Computed values

hydroxylated monoclinic ZrO2(-111), with 4.5 bridging OH per nm², carrying the product of Ru(chd)(CO)3 → Ru(chd)(CO)2* + CO, reaction Ru(chd)(CO)2* + H2 → Ru(chd)(CO)2(H2) (which leaves the surface), cell footprint 1.33 nm² by r2SCAN+rVV10 (remark: not checked against measurements) => barrier height measured from the adsorbed state 0.77 eV, ΔE_TS (vs. separated reactants) 0.65 eV, energy of the adsorbed products relative to the separated reactants 0.19 eV, reaction energy to the fully separated products, referenced to the separated reactants 0.91 eV, energy required to desorb the gaseous product 0.72 eV
amorphous MoO3 with 4.1 OH per nm² (a model of molybdenum's native oxide), MoCl5 adsorbed on a full inhibitor layer of bis(dimethylamino)dimethylsilane (bound by SiMe2(NMe2)2 + H* → SiC4H12N* + C2H7N; 2.0 per nm²), less one molecule per cell,, 1.46 nm² cell, gas at 10 Pa by transition-state theory on HSE06-D3(BJ)//r2SCAN+rVV10 (remark: not checked against measurements; it binds more strongly between the inhibitors; one patch of a glass that a learned potential made; rates may be too high at low temperature; with estimated vibrations) => log₁₀ of the equilibrium fractional surface coverage of the undissociated molecule at 400 °C, reactions excluded -2.9
Si(110), with one H on each top Si atom, reaction GeCl4 → GeCl3* + Cl* (opening one of the surface's Si-Si bonds), 1.25 nm² cell by r2SCAN+rVV10 (remark: not checked against measurements) => energy of the adsorbed products relative to the separated reactants 0.58 eV
clean (111) facet of Pt, H2O adsorbed on a full inhibitor layer of trimethoxy(propyl)silane (bound by Si(nPr)(OMe)3 → SiC6H15O3* + ½ H2; 1.8 per nm²), cell footprint 1.67 nm² by rev-vdW-DF2//r2SCAN+rVV10 (remark: r2SCAN+rVV10 missed its lab check on layers' densities and losses) => molecular ΔE_ads (negative for binding) -0.47 eV
amorphous HfO2 with 6.7 F per nm², reaction [C4H9S]* + MoCl5 → Cl* + [C4H9S]MoCl4 at a full inhibitor layer of butanethiol (bound by BuSH + F* → C4H9S* + HF; 4.2 per nm²), less one molecule per cell,, 1.19 nm² cell, gas at 10 Pa by transition-state theory on HSE06-D3(BJ)//r2SCAN+rVV10 (remark: not checked against measurements; from a constrained structure, not a true saddle; one patch of a glass that a learned potential made; the slab has a lower form; the top may be a constrained point on the way into the layer; with estimated vibrations) => activation energy for reaction out of the adsorbed state from the Arrhenius equation at 400 °C 0.65 eV, log10 of the first-order rate constant for reaction of the adsorbed species, in s⁻¹, at 400 °C 8.3, lg(k_rev/s⁻¹), T = 400 °C 6.6, log10 of the reaction probability at 400 °C -1.9
bare (100) face of TiN, reaction Ru(chd)(CO)3 → C9H7O3Ru* + H* (by C-H scission, on the surface's metal atoms; Ru(chd)(CO)3 = tricarbonyl(1,3-cyclohexadiene)ruthenium) at a full inhibitor layer of aniline (bound by aniline → C6H6N* + ½ H2; 4.5 per nm²), cell footprint 1.78 nm² by rev-vdW-DF2//r2SCAN+rVV10 (remark: not checked against measurements; from a constrained structure, not a true saddle) => ΔE_TS (vs. separated reactants) 4.65 eV, barrier height measured from the adsorbed state 5.07 eV, ΔE_TS, inhibited minus uninhibited surface, each at its best site 4.50 eV
bare W(110), reaction MoO2(acac)2 → MoO(acac)2* + O* (MoO2(acac)2 = bis(acetylacetonato)dioxomolybdenum) at a full inhibitor layer of butanethiol (bound by BuSH → C4H9S* + ½ H2; 6.1 per nm²), less one molecule per cell,, 1.48 nm² cell by optB88-vdW//r2SCAN+rVV10 (remark: not checked against measurements; the inhibitors move aside, over an unknown barrier; the reference layer relaxed to a lower form) => energy of the adsorbed products relative to the separated reactants 1.46 eV
amorphous WO3 surface bearing 4.1 OH groups per square nanometer, a model of the native oxide on W metal, H2 adsorbed on a full inhibitor layer of butylphosphonic acid (bound by BuPO3H2 + OH* → PC4H10O3* + H2O; 1.4 per nm²), A = 1.46 nm², P = 10 Pa by transition-state theory on optB88-vdW//r2SCAN+rVV10 (remark: r2SCAN+rVV10 missed its lab check on layers' densities and losses; one patch of a glass that a learned potential made) => log₁₀ of the equilibrium fractional surface coverage of the undissociated molecule at 250 °C, reactions excluded -7.8
wurtzite CoO(0001) with 5.7 bridging OH per nm² (a model of native cobalt oxide), reaction O-H* + Hf(NMe2)4 → O-Hf(NMe2)3* + HNMe2 (Hf(NMe2)4 = tetrakis(dimethylamido)hafnium) at a full inhibitor layer of 3-hexyne (bound by hexyne + H* → C6H11*; 2.8 per nm²), less one molecule per cell,, A = 1.40 nm², P = 10 Pa by transition-state theory on optB88-vdW//r2SCAN+rVV10 (remark: not checked against measurements; the separated products may be too high; this method nearly closes the oxide's gap; with estimated vibrations) => Arrhenius activation energy for desorption of the gaseous product at 250 °C 0.86 eV, log10 k_des (k_des in s⁻¹) for the gaseous product at 250 °C 11.4
bare W2N(001) isostructural with tetragonal β-Mo2N, HfCl4 adsorbed, A = 1.46 nm², P = 10 Pa by transition-state theory on r2SCAN+rVV10 (remark: not checked against measurements; the slab has a lower form) => log₁₀ of the equilibrium fractional surface coverage of the undissociated molecule at 250 °C, reactions excluded 0.0
clean (10-10) facet of Ru, reaction HfCl4 → HfCl3* + Cl* at a full inhibitor layer of (dimethylamino)trimethylsilane (bound by SiMe3(NMe2) → SiC5H14N* + ½ H2; 2.2 per nm²), cell footprint 0.92 nm² by optB88-vdW//r2SCAN+rVV10 (remark: not checked against measurements; its electronic state is in doubt; r2SCAN+rVV10's magnetism here may be an artefact; the top may be a constrained point on the way into the layer) => ΔE_TS (vs. separated reactants) -0.48 eV, ΔE_TS, inhibited minus uninhibited surface, each at its best site 3.12 eV
β-Si3N4(0001) with 6.0 Si-H and 6.0 NH per nm², reaction N-H* + Hf(NMe2)4 → N-Hf(NMe2)3* + HNMe2 (Hf(NMe2)4 = tetrakis(dimethylamido)hafnium), 1.50 nm² cell by optB88-vdW//r2SCAN+rVV10 (remark: not checked against measurements; the gaseous product is hardly bound there) => energy of the adsorbed products relative to the separated reactants -0.01 eV